Calculated properties

WC predicts that hexagonal Sb1 Te1 Zn2 [P-6m2, hexagonal] has an E_form of 0.02 eV atom⁻¹.
r2SCAN+rVV10+SOC gives tetragonal Ag1 Ga1 Mg2 S4 [I-42m, tetragonal] an E_form of -1.19 eV atom⁻¹.
HSE06 predicts that tetragonal mercury gallium selenide [P-42m, tetragonal] has an E_form of -0.60 eV atom⁻¹.
PET-MAD-S 1.6 (machine-learned potential) predicts that hexagonal Au1 Ge2 Li1 [P-6m2, hexagonal] has an E_form of 0.43 eV atom⁻¹.
r2SCAN+rVV10 predicts that orthorhombic Cd1 Sb2 Sr2 [Cmc2_1, orthorhombic] (remark: doubtful: it includes the strain energy of another functional's geometry) has an E_form of -1.02 eV atom⁻¹.
HSE06 predicts that HfCdZn4 [P4/mmm] (remark: doubtful: it includes the strain energy of another functional's geometry) has an E_form of -0.04 eV atom⁻¹.
PBEsol gives hexagonal Al3 N1 P2 [P6_3mc, hexagonal] an E_form of -0.60 eV atom⁻¹.
mBEEF gives trigonal Cs2 I3 Rb1 [P-3m1, trigonal] an E_form of -1.85 eV atom⁻¹.
optB86b-vdW gives hexagonal palladium silicide (remark: doubtful: it includes the strain energy of another functional's geometry) an E_form of -0.67 eV atom⁻¹. Measurements on Pd2Si (P-62m) find a formation enthalpy of -240 kJ/mol (298 K).
MACE-MPA-0 (machine-learned potential) gives hexagonal Ga1 Lu3 N6 Y2 [P-6m2, hexagonal] an E_form of -1.42 eV atom⁻¹.
rSCAN gives tetragonal Al3 C1 Co8 [P422, tetragonal] (remark: doubtful: it includes the strain energy of another functional's geometry) an E_form of 0.18 eV atom⁻¹.
PBEsol gives rhombohedral F6 Ga1 In1 [R-3, rhombohedral] an E_form of -2.58 eV atom⁻¹.